First-principles data

cubic V₃W intermetallic [Fm3̄m], neutral vanadium monovacancy (next to 4 V and 4 W), supercell of 32 atoms, under tungsten-rich conditions / HSE06 hybrid DFT (remark: doubtful: it includes the strain energy of another functional's geometry) / E_f 3.09 eV
Ca2LaGa6 [P-31m], neutral Ca vacancy, 54-atom cell, from the pure elements / DFT-LDA (remark: doubtful: it includes the strain energy of another functional's geometry) / E_f 3.42 eV
Mg3CdZn2Se6 [Cm], neutral Mg vacancy (site 3 of 3), 36-atom cell, from the pure elements / r2SCAN+rVV10 / E_f 5.45 eV
tetragonal CaIn₆Ga intermetallic [P4/mmm], neutral In monovacancy (site 2 of 2), supercell size: 32 atoms, reference: pure elements / r2SCAN+SOC / E_f 0.58 eV